DFT results

## Ge4S6SeTe in R3m, #160
LDA results
computed band gap: 0.00 eV